Calculations on Ga_{Si}-Al_{Si} in Si (charge -1, spin 1/2, about C3v symmetry, nucleus: Si with 4 Si at 2.35 to 2.36 Å, 3.71 Å from the atom with the most spin, mean of 3 alike) with DD-PBE0 on HSE06 geometries (remark: the isotropic part lacks core polarization) yield an isotropic ²⁹Si hyperfine coupling a of -18.9 MHz and an axial ²⁹Si hyperfine coupling b (A∥ = a + 2b) of -4.07 MHz. With DD-PBE0 on HSE06 geometries, we obtain for the Mg_{Si} defect in quartz (SiO2) (P3221, no. 154) (charge -1, spin 1/2, about C1 symmetry, nucleus: Si with 4 O at 1.56 to 1.64 Å, 3.65 Å from the atom with the most spin) (remark: HSE06, which gave the structure, may spread the hole too far; the isotropic part lacks core polarization) an isotropic ²⁹Si hyperfine coupling a of 0.36 MHz and an axial ²⁹Si hyperfine coupling b (A∥ = a + 2b) of -0.29 MHz.